Simulation summary

* 8H-SiC (P63mc): revPBE hole effective mass (harmonic mean over directions) 0.630 m0 [experiment: SiC (6H, P63mc): hole mass 1 m_e (p-type, Hall measurements)]
* ZnSiS3 (Cc): SevenNet-l3i5 (machine-learned potential) atomic volume 21.8 Å3/atom